{"compound": "Ni₃Cu₅", "space_group": "P4mm", "method": "PET-OMat-S (machine-learned potential)", "frequency of the lowest Γ-point optical mode (negative values denote imaginary frequencies) [cm⁻¹]": 135.5}
{"compound": "ordered HgSn₀.₅Si₀.₅P₂", "space_group": "I4̄", "method": "DFT-PBEsol", "frequency of the lowest Γ-point optical mode (negative values denote imaginary frequencies) [cm⁻¹]": 38.40}
{"compound": "Zr₂MgN", "space_group": "Cmcm", "method": "DFT-PBEsol", "frequency of the lowest Γ-point optical mode (negative values denote imaginary frequencies) [cm⁻¹]": 64.22}
{"compound": "Pd4NiAgSn2", "space_group": "Pmmm", "method": "DFT-PBEsol", "frequency of the lowest Γ-point optical mode (negative values denote imaginary frequencies) [cm⁻¹]": 80.82}
{"compound": "HfTa", "space_group": "Pm3̄m", "system": "-1.5% equibiaxial strain in (001)", "method": "DFT (LDA)", "frequency of the lowest Γ-point optical mode (negative values denote imaginary frequencies) [cm⁻¹]": 145.7}
{"compound": "Cu₆InSn", "space_group": "P6̄m2", "method": "DFT-HSE06", "frequency of the lowest Γ-point optical mode (negative values denote imaginary frequencies) [cm⁻¹]": 82.35}
{"compound": "Sc₃AlO", "space_group": "Pm3̄m", "method": "DFT-PBEsol", "frequency of the lowest Γ-point optical mode (negative values denote imaginary frequencies) [cm⁻¹]": 230.5}
{"compound": "InCuSc₂O₄", "space_group": "P6̄m2", "method": "DFT-PBEsol", "frequency of the lowest Γ-point optical mode (negative values denote imaginary frequencies) [cm⁻¹]": 44.09}
{"compound": "Hf4Fe3Pt", "space_group": "P4/mmm", "method": "DFT-PBEsol", "frequency of the lowest Γ-point optical mode (negative values denote imaginary frequencies) [cm⁻¹]": 41.97}
{"compound": "MgSc2Fe", "space_group": "P4/mmm", "system": "-2% biaxial strain in the (001) plane", "method": "DFT-HSE06", "frequency of the lowest Γ-point optical mode (negative values denote imaginary frequencies) [cm⁻¹]": 164.8}
{"compound": "GeC", "space_group": "P6₃/mmc", "system": "uniaxial strain ∥ [0001]: -1.2%", "method": "GFN1-xTB (tight binding)", "remark": "doubtful: it relaxed to a cell whose proportions differ from the given one's by over 8%", "frequency of the lowest Γ-point optical mode (negative values denote imaginary frequencies) [cm⁻¹]": 20.32}
{"compound": "NbMo₆Cr", "space_group": "Cmmm", "method": "SevenNet-0 (machine-learned potential)", "frequency of the lowest Γ-point optical mode (negative values denote imaginary frequencies) [cm⁻¹]": 87.98}
{"compound": "Ga₄AlAsBi₄", "space_group": "Imm2", "method": "PET-OMat-S (machine-learned potential)", "frequency of the lowest Γ-point optical mode (negative values denote imaginary frequencies) [cm⁻¹]": 29.27}
{"compound": "Pd2C", "space_group": "I4/mcm", "method": "DFT-HSE06", "remark": "doubtful", "frequency of the lowest Γ-point optical mode (negative values denote imaginary frequencies) [cm⁻¹]": -323.3}
{"compound": "TaNb2WC4", "space_group": "R3m", "method": "DFT-PBEsol", "frequency of the lowest Γ-point optical mode (negative values denote imaginary frequencies) [cm⁻¹]": 75.45}
{"compound": "Ta₄Ni₃", "space_group": "P6/mmm", "method": "DFT-PBEsol", "frequency of the lowest Γ-point optical mode (negative values denote imaginary frequencies) [cm⁻¹]": 94.98}